First-principles data

Q: What does PBE0-1/3 give for a neutral Ag vacancy in Pt2AgSe4 in P2/m (28-atom cell)?
A: The calculated widest gap near the Fermi level is 1.053 eV and the calculated gap between filled and empty levels is 0.000 eV.

Task: estimate the r2SCAN meta-GGA result for Li3VS3Se in R3m, No. 160.
Answer: mean electron mass 2.22 m_e

Task: estimate the PET-OMat-S (machine-learned potential) result for the (100) RuAl8 surface in I4/mmm, No. 139 (12.6 Å thick film).
Answer: surface energy 0.96 J/m2

Task: estimate the HSE06 hybrid DFT result for a neutral Cl vacancy (site 2 of 2) in Cs2NiCl5 in I4mm (32-atom cell, from the pure elements) (remark: doubtful: it includes the strain energy of another functional's geometry).
Answer: defect formation energy -0.08 eV

Q: What does r²SCAN+SOC give for the Ge(Ga) defect in PdNiGa in P4/nmm, No. 129 (site fraction 1/8) (remark: doubtful: it includes the strain energy of another functional's geometry)?
A: The substitution energy is -0.12 eV.

Q: What does DFT (PBEsol) give for the neutral V(P) defect (8-fold site) in Co7P4 in P-6m2, No. 187 (33-atom cell, Co-rich growth conditions)?
A: The defect formation energy is 1.97 eV.

Task: estimate the r2SCAN meta-GGA result for the (100) surface of Sc2RuZn4 in P4/nmm (10.0 Å film).
Answer: density of states within about 0.2 eV of the Fermi level 0.324 states/eV per atom

Q: What does HSE06 hybrid DFT give for Mg substituting for Zn in Cu2ZnAl2 in P2/c (1 in 6)?
A: The density of states within about 0.4 eV of the Fermi level is 0.197 states/eV per atom.

Task: estimate the DFT (PBEsol) result for the (101) Mg3RhAg2 surface in P4/mmm, No. 123 (9.1 Å thick film).
Answer: work function 3.81 eV

Task: estimate the HISS result for the (11-20) Li2Nb2Se3S surface in P3m1, No. 156 (5.2 Å thick film).
Answer: ionization energy 5.10 eV

Q: What does DFT (PBEsol) give for the (110) WPt4 surface in I4/m, No. 87 (13.2 Å thick film)?
A: The density of states within about 0.2 eV of the Fermi level is 0.848 states/eV per atom.

Task: estimate the DFT-LDA result for the neutral S(Te) defect (next to 1 Cd and 3 Zn) in CdZn3STe3 in Pmm2, No. 25 (32-atom supercell, elemental reference states) (remark: doubtful: it includes the strain energy of another functional's geometry).
Answer: defect formation energy -0.76 eV

Q: What does HSE06 hybrid DFT give for a (110) film of SrCa4Mg (thickness: approx. 8 Å, indexing: ordered cell)?
A: The calculated band gap is 0.00 eV.

Task: estimate the r²SCAN+D3(BJ)-ATM result for the neutral V(Se) defect (next to 6 In) in In2Bi2Se5 in P-3m1, No. 164 (36-atom supercell).
Answer: calculated gap between filled and empty levels 0.000 eV

Q: What does PET-MAD-S 1.6 (machine-learned potential) give for a neutral Pt-on-Pd antisite (11-fold site) in Pt2Pd7 in P-62m (27-atom cell, Pd-rich)?
A: The defect formation energy is -0.34 eV.

Task: estimate the r²SCAN-L result for the neutral He(i) defect in LaAgOSe in P4/nmm, No. 129 (32-atom supercell, elemental reference states) (remark: doubtful: it includes the strain energy of another functional's geometry).
Answer: defect formation energy 0.95 eV

Task: estimate the HSE12s result for Sc4ZrN5 in Immm, No. 71.
Answer: density of states within about 0.2 eV of the Fermi level 0.124 states/eV per atom

Task: estimate the AM05 result for Nb4FeP in P4/mcc, No. 124.
Answer: density of states within about 0.4 eV of the Fermi level 0.986 states/eV per atom

Task: estimate the HSE06 hybrid DFT result for the (001) Ti2VSi6 surface in C222, No. 21 (12.9 Å thick film).
Answer: calculated band gap 0.00 eV

Task: estimate the DFT (PBEsol) result for the Pb(In) defect (site 7 of 7) in In7AlSb8 in P1, No. 1 (site fraction 1/14) (remark: doubtful).
Answer: substitution energy 0.69 eV

Q: What does DFT-LDA give for the Al(Zn) defect in Sc4AgZn in P4/mmm, No. 123 (site fraction 1/4) (remark: doubtful: it includes the strain energy of another functional's geometry)?
A: The substitution energy is -0.20 eV.

Q: What does GW (G0W0@r²SCAN) give for the Rh(Nb) defect in potassium niobate in Pm, No. 6 (site fraction 1/6)?
A: The calculated widest gap near the Fermi level is 1.386 eV and the calculated gap between filled and empty levels is 1.321 eV.

Q: What does PBEsol+DMFT give for the (100) TiAgAl2 surface in I-4m2, No. 119 (3.9 Å thick film)?
A: The largest lasting moment of a d shell in the paramagnet is 1.124 μB, the largest instantaneous moment of a d shell is 1.957 μB and the mass enhancement of the quasiparticles is 1.889.

Q: What does r²SCAN+rVV10 give for the O(N) defect in W3Ni2N in P4_132, No. 213 (site fraction 1/4)?
A: The density of states within about 0.4 eV of the Fermi level is 0.492 states/eV per atom.